First-principles data

Q: What does HSE03 give for the (001) facet of TiTaB$_3$ (Cmcm, No. 63) (6.1 Å slab)?
A: The work function is 4.26 eV.

Task: estimate the DFT-PBEsol result for the (110) facet of LaPdGa$_4$ (Cmcm, No. 63) (8.3 Å slab).
Answer: work function 3.53 eV

Task: estimate the DFT-r2SCAN result for the (010) surface of LaZn2GaGe (Imm2) (6.4 Å film).
Answer: work function 4.04 eV

Q: What does DFT-r2SCAN give for the (11$\bar{2}$0) facet of Hf$_2$ZrNbN$_4$ (R$\bar{3}$m, No. 166) (7.9 Å slab)?
A: The work function is 3.45 eV.

Task: estimate the DFT-PBEsol result for the (100) surface of HfAu5 (C2/m) (8.8 Å film).
Answer: work function 5.01 eV

Q: What does DFT-r2SCAN give for the (10-10) surface of La3Ir2PtSn3 (P-62m) (6.5 Å film)?
A: The work function is 2.54 eV.

Task: estimate the HISS result for the (10-10) surface of BaSr2Ag6 (P6/mmm) (21.4 Å film).
Answer: work function 3.21 eV

Q: What does DFT-HSE06 give for the (110) facet of Ta$_4$WCr (P4/mmm, No. 123) (9.0 Å slab)?
A: The work function is 4.84 eV.

Q: What does rVV10 give for a 2D slab of 1T-Ta$_2$CS$_2$ (3 ML)?
A: The work function is 5.54 eV.

Task: estimate the HSE06+D3(BJ) result for a 2D slab of Ta$_2$Te$_3$ (C2/m, No. 12) (2 ML).
Answer: work function 4.81 eV

Q: What does DFT-PBEsol give for the (110) facet of Sc$_5$S$_2$ (C2/c, No. 15) (11.0 Å slab)?
A: The work function is 3.20 eV.

Q: What does DFT-PBEsol give for the (010) facet of CrPd$_2$Au$_6$ (C2/m, No. 12) (6.0 Å slab) (remark: not the ground state)?
A: The work function is 5.13 eV.